* MgFeIr2 [Fm-3m], (110) surface, 6.4 Å film: MVS net magnetic moment 1.0 μB per atom
* MnNi2Al3 [P4/mmm]: hybrid DFT (HSE06) net magnetic moment 0.5 μB per atom
* CuMoO4 [C2/c]: DFT (PBEsol) net magnetic moment 0.1 μB per atom
* MnGaSi [I4/mmm], (110) surface, 8.3 Å film: DFT (r2SCAN) (remark: doubtful) net magnetic moment 0.5 μB per atom
* MnPd3Al4 [P4/mmm], (110) surface, 4.2 Å film: HSE12 net magnetic moment 0.5 μB per atom
* VPt3S3Se5 [Cm], ultrathin sheet, 2 layers: r2SCAN+D3(BJ) net magnetic moment 0.1 μB per atom
* NpRu2Si2 [I4/mmm], (100) surface, 4.1 Å film: DFT (LDA) net magnetic moment 0.7 μB per atom
* Sc2Co3Cu2Au2 [Fmm2]: BEEF-vdW net magnetic moment 0.4 μB per atom
* BaCoSi [P4/nmm]: HSE03 net magnetic moment 0.1 μB per atom
* D019 Fe3Ga [P63/mmc], (10-10) surface, 4.4 Å film: HSEsol net magnetic moment 2.0 μB per atom
* Hf3SiN, (110)-oriented film, about 10 Å thick (on the ordered crystal's own axes), with Ti for the outermost Hf: DFT (r2SCAN) net magnetic moment 0.2 μB per atom
* PtV2Te6 [C2/m]: HSE06+D3(BJ) net magnetic moment 0.4 μB per atom
* Rh2CoSe6 [C2/m], (110) surface, 3.6 Å film: DFT (PBEsol) net magnetic moment 0.1 μB per atom
* CrPd3Cu3 [P63/m]: DFT (r2SCAN) (remark: not the ground state) net magnetic moment 0.6 μB per atom
* Ti3Mo2Co [P4/mmm]: optB88-vdW net magnetic moment 0.0 μB per atom
* RbMoCl6 [R-3m]: DFT (PBEsol) net magnetic moment 0.1 μB per atom